ilmenite-type ZnTiO3 (R-3); WC; hole mass (harmonic mean over directions): 1.406 m_e
Pb2AlTaO6 (P4/mmm); GGA-PBEsol (remark: doubtful: the differences between the cells may be largely numerical noise or rounding); hole mass (harmonic mean over directions): 0.457 m_e